NiAlGe2 (space group Cmce) by DFT (r2SCAN) -> formation enthalpy -0.13 eV atom⁻¹
Ru$_{2}$Mn (space group Cmcm) by DFT-PBEsol -> formation enthalpy 0.02 eV atom⁻¹
CrGaGeS$_{5}$ (space group P1) by r2SCAN+rVV10 -> formation enthalpy -0.72 eV atom⁻¹
Os$_{4}$Re$_{3}$W$_{2}$B (space group P6$_{3}$/mmc), NM calculation by DFT (r2SCAN) -> formation enthalpy 0.01 eV atom⁻¹
CrO(PO4) (space group P42/mbc) by r2SCAN+U -> formation enthalpy -2.07 eV atom⁻¹
BiCuC$_{2}$O$_{6}$ (space group P6$_{3}$/mmc) by r2SCAN+rVV10 -> formation enthalpy -1.07 eV atom⁻¹
Pt$_{3}$Ru$_{2}$V$_{5}$ (space group Cmmm) by DFT (r2SCAN) -> formation enthalpy -0.50 eV atom⁻¹
AlNi$_{3}$O$_{6}$ (space group R3) by DFT (r2SCAN) -> formation enthalpy -1.59 eV atom⁻¹